Q: What does LAK on r2SCAN geometries give for an O atom (bonded to 2 Ga and 1 Zn; to 2 Ga and 2 Zn without the defect; 3.54 Å from the defect) at an O vacancy (charge +2; the missing O was bonded to 1 In and 2 Zn; nearest metals Zn at 2.6 Å, Zn at 2.7 Å, In at 3.1 Å, Zn at 3.5 Å and Ga at 3.6 Å) in amorphous InGaZnO4 (cooled at 270 K/ps) (remark: such values missed their lab check; a learned potential made the glass; includes a lasting rearrangement of the glass)?
A: The electric quadrupole coupling constant C_Q of the O-17 nucleus is 4.42 MHz.